DFT (PBEsol) run on In2Ga4AsSb5 in P3m1, Se substituting for Sb (site 3 of 5), 1 in 15 finished: calculated energy of the lowest unoccupied state relative to the highest occupied state = 0.000 eV
HSE06 hybrid DFT run on tetragonal ordered Cs1.5Rb0.5Te in P-4m2, no. 115, Sb on the Te site (Sb_Te), sublattice concentration 1/8 finished: calculated energy of the lowest unoccupied state relative to the highest occupied state = 1.004 eV, total magnetic moment per cell = 1 Bohr magnetons, maximum site-projected spin moment = 0.464 Bohr magnetons